Simulation summary

formula, space group, case, theory, remark, result
Ag₄GeCS₆, "Cm, monoclinic", -, SevenNet-0 (machine-learned potential), doubtful: the cell and its end members may not have kept one structure, mixing energy relative to Ag₂GeS₃ and Ag₂CS₃ in the Cmc21 structure 43.96 meV per atom
SnC, P63mc, "N substituting for C (site 2 of 3), 1 in 24", revPBE, doubtful: it includes the strain energy of another functional's geometry, ΔE_sub -0.20 eV